Calculated properties

At the HSE06 hybrid DFT level, barium gold phosphide (Ba₂AuP) (space group Fm3̄m, No. 225) shows a theoretical band gap of 1.05 eV.